DFT results

surface reaction H₂(ad) → 2 H(ad) on Ru(0001) with coadsorbed acetylacetonate (acac) at 1.9 nm⁻², 1.59 nm² cell, acac: acetylacetonate by rev-vdW-DF2 (remark: this method missed its lab check on clean surfaces' barriers; an adsorbed state may be short-lived) => forward activation barrier from the adsorbed reactant 0.15 eV
reactant complex of the gas-phase ligand exchange MoOCl4 + SiH3N(CH3)2 → MoO(N(CH3)2)Cl3 + SiH3Cl, calculated as a singlet by r2SCAN-D4//ωB97X-D3(BJ) (remark: not checked against measurements) => enthalpy change from the free reactants at 298 K -46.3 kJ mol⁻¹
C_i at the bcc Mo Σ33 (2̄ 1̄3 5)/(3̄ 3̄ 2) asymmetric boundary (33.6°), site ranked 16 of 76 by stability with a machine-learned interatomic potential (1 = most stable), 0.72 solute atoms/nm² by LAK + Landauer transport (remark: the same calculation in r2SCAN missed its lab check on pure metals' clean boundaries) => Δγ_GB (specific resistance change from the clean GB) 0.070 fΩ m², specific resistance 0.956 fΩ m², 1 − T̄ for electrons incident from the (2̄ 1̄3 5) grain (T̄ = mean transmission probability) 53.1 %, 1 − T̄ for electrons incident from the (3̄ 3̄ 2) grain (T̄ = mean transmission probability) 52.6 %, Landauer G/A 0.5527 ×10¹⁵ S/m²
amorphous 2:1:1 indium-gallium-zinc oxide, Ga atom (bonded to 4 O at 1.82 to 1.97 Å), pristine, quenched model 7 by r²SCAN (remark: such values missed their lab check; a learned potential made the glass; the sign means little, as η is near 1) => ⁷¹Ga quadrupole coupling C_Q (eQV_zz/h) -20.9 MHz, asymmetry parameter η of the electric field gradient tensor 0.99
EtSH adsorbed on Si(111), with one Cl on each top Si atom, molecular adsorbate, areal density 0.87 nm⁻² by HSE06-D3//r2SCAN+rVV10 (remark: not checked against measurements) => adsorption energy, defined as E(adsorbate/surface) − E(surface) − E(free adsorbate) -0.29 eV
bare amorphous Al2O3, Cl atom (in Cl2Si; bonded to Si; one of 2 alike) of reacted SiCl4 (split into Cl2Si (on O) and 2 × Cl (on Al)), coverage 0.90 per nm² by r2SCAN on r2SCAN+rVV10 geometries (remark: one small patch, and a learned potential made the glass; other products may be lower) => atoms-in-molecules (AIM) charge on Cl in the ground state -0.72 e, final-state Bader charge of Cl, including the core-hole charge 0.06 e, adsorbate Bader electron gain in the core-hole state (overstates charge transfer) 0.15, peak-to-peak variation of the initial-state chlorine 2p3/2 shift among like atoms 0.15 eV
tetragonal (P42/nmc) HfO2 with Y on 12.5% of the cation sites and Nb on 12.5% of the cation sites, stress-free, one quasi-random Hf24Y4Nb4O64 cell by r2SCAN+rVV10 (remark: not checked against measurements; the tetragonal cell is distorted, and is tetragonal only on average) => isotropic aggregate bulk modulus, (K_V + K_R)/2 203 GPa, Hill average of the shear modulus, μ_H 63 GPa
gas-phase dissociative ionization e⁻ + InMe2(NCO) → InMe(NCO) + CH3⁺ + 2 e⁻ by ωB97M-V//ωB97X-D3(BJ) (remark: not checked against measurements) => thermochemical onset at 0 K 12.46 eV
periclase (MgO), C_Mg center, q = +2, C relaxed off-site, no electron–phonon scattering, defect density 1e20 cm⁻³ by HSE06 (partly with r2SCAN force constants) + T-matrix and Boltzmann transport (remark: the same calculation in r2SCAN missed its lab check on dopants that give free carriers) => phonon thermal conductivity at 300 K with the defect's mass mismatch but unchanged force constants 52.6 W/(m·K)
gaseous RhBr4, name: rhodium tetrabromide by ωB97M-V//ωB97X-D3(BJ) (remark: not checked against measurements) => adiabatic IE 9.37 eV, vertical electron affinity 4.15 eV
gas-phase reaction SiH2(CH3)2 → Si(CH3)2 + H2 by r2SCAN+rVV10//PBE0-D3(BJ) (remark: not checked against measurements) => ΔH_298K of reaction 246.7 kJ mol⁻¹
InGaZnO₄ in a low-density amorphous state at 4.75 g/cm³, In atom (neighbours O at 2.03, 2.12 and 2.16 Å; H at 1.71 Å; nearest metal Zn at 3.03 Å; 1.71 Å from the defect) at an O vacancy holding two H (charge +2; as one H on metal and a hydroxyl; the missing O was bonded to 2 In and 1 Zn; nearest metals In at 2.0 Å, Zn at 2.5 Å, Zn at 2.8 Å, Zn at 3.7 Å and Ga at 4.0 Å) by HSE06 ΔSCF on r2SCAN geometries (remark: not checked against measurements; a learned potential made the glass; includes a lasting rearrangement of the glass; without the cell's charged background, about 0.2 eV higher per unit of positive charge) => In 3d core-level binding energy shift relative to the In average in the defect-free film 0.22 eV